r²SCAN gives the (110) surface plane of Al2NiIr2Ru3 (space group P4/mmm) (7.7 Å thick) a workfunction of 5.1 eV.
r2SCAN+D3(BJ) predicts that substitutional Sb on the Ta site (site 1 of 2) in 4Hb-tantalum disulfide (1 out of 12) has a ΔE_sub of 4.3 eV.
GGA-PBEsol gives the (001) surface plane of Sn6Co4Y (space group I-42m) (13.9 Å thick) an average nearest-neighbor distance ⟨d_NN⟩ of 2.560 Å, a slab thickness d between the centres of the outermost atoms of 13.53 Å and a shortest interatomic contact of 2.433 Å.
rVV10 gives a sheet of HfMoSn2Se8 (space group C2/m) (2 layers) (remark: not the ground state; doubtful: the cells may differ in a second way, such as a distortion that only some of them made, so their differences needn't come from the stated change) a workfunction of 5.7 eV.
HISS gives the (110) surface of AgCu5 (space group P4/mmm) (7.5 Å film) (remark: doubtful) a DOS near E_F (about ±0.2 eV) of 0.240 states/eV per atom.
GGA-PBEsol gives the (11-20) surface plane of SnGe3Se3Te (space group R3m) (8.1 Å thick) an electron affinity (EA) of 4.2 eV.
r²SCAN predicts that the (110) surface plane of ZnAuZr2 (space group P4/mmm) (8.7 Å thick) has a DOS near E_F (about ±0.2 eV) of 1.080 states/eV per atom.
MACE-MPA-0 (machine-learned potential) predicts that substitutional Ta on the Ge site in kesterite copper zinc germanium sulfide (space group I-4) (1 out of 4) has a ΔE_sub of -1.1 eV.
GGA-PBEsol predicts that substitutional Cu on the Pd site in Pd3PtFe12 (space group Im-3m) (1 out of 6) has a unit cell dimension a of 7.318 Å, an average distance from the dopant site to its 12 nearest neighbors of 2.546 Å and a lattice volume change on a per-atom basis of -1.113 %.
HSE predicts that the (110) surface plane of MnCs2Cl6 (space group Fm-3m) (3.6 Å thick) has an electron affinity (EA) of 5.0 eV.
r2SCAN+SOC gives Pd5Se (space group C2/m) a DOS near E_F (about ±0.2 eV) of 0.736 states/eV per atom.
GGA-PBEsol predicts that YLaBa8O10 (space group P4) has an E_form of -2.7 eV per atom.
HSE predicts that substitutional Al on the Zn site in ZnLa3O6 (space group Cmc21) (1 out of 4) has a ΔE_sub of -6.7 eV.
SevenNet-0 (machine-learned potential) predicts that neutral Ir on the Zn site in GaZnIr2 (space group P4/mmm) (32-atom cell, chemical potentials of the pure elements) has a defect formation energy of 1.0 eV.
mBEEF predicts that the (11-20) surface plane of TlYSeTe (space group P-6m2) (6.3 Å thick) (remark: doubtful: it includes the strain energy of another functional's geometry) has a surface formation energy of 0.5 J/m2.
GGA-PBEsol predicts that NiAs-type ScTe (space group P63/mmc) has a V/N of 25 Å3/atom.
rev-vdW-DF2 predicts that substitutional P on the Se site in ordered InSe0.5S0.5 (space group P-6m2) (P doping level: 12.5%) (remark: doubtful: the moment doesn't fit the electron count, so bands are partly filled on this k-mesh) has a calculated electronic gap between occupied and empty levels of 0.000 eV.
GGA-PBEsol predicts that the (311) surface plane of Cu3Au-type Ir3V (6.9 Å thick) has a DOS near E_F (about ±0.2 eV) of 1.078 states/eV per atom.
DD-r2SCANH gives RbNaCuAs (space group P21/m) a calculated largest gap near E_F of 1.875 eV and a calculated electronic gap between occupied and empty levels of 1.875 eV.
r²SCAN predicts that an ultrathin sheet of Rh2BaF12 (space group P-1) (1 layer thick) has a valence band maximum below the vacuum level of 8.9 eV.
r²SCAN predicts that substitutional P on the N site (site 2 of 2) in ditantalum nitride (Ta2N) (space group P-31m) (1 out of 9) has a ΔE_sub of 3.1 eV.
GGA-PBEsol predicts that neutral He at an interstitial site in CaBa5 (space group P4/mmm) (24-atom cell, Ca-rich growth conditions) has a defect formation energy of 0.7 eV.
GGA-PBEsol gives a neutral missing Mn atom in Ru2MnAs (space group P4/mmm) (32-atom cell, chemical potentials of the pure elements) a defect formation energy of 0.6 eV.
PET-OMat-S (machine-learned potential) gives substitutional Ni on the Cu site in CuAu2Sr (space group R-3m) (1 out of 8) a ΔE_sub of 0.4 eV.